Simulation summary

[PBEsol] single-layer AlGaSeTe₂ with the α-In₂Se₃ structure, layer sequence Te–Al–Se–Ga–Te from the bottom, reversed polarity, variable cell, referenced to the polar form with the fourfold metal below (remark: not checked against measurements; the gap closes away from the polar form, so it's sensitive to the k-mesh; the polar form is unstable): energy relative to the polar phase = -376.89 meV per 5-atom cell